{"compound": "MgCdSi2P4", "space_group": "I-4", "method": "WC", "remark": "doubtful: it includes the strain energy of another functional's geometry", "energy of mixing from CdSiP2 and MgSiP2 in the I-42d structure [meV/atom]": -2.104}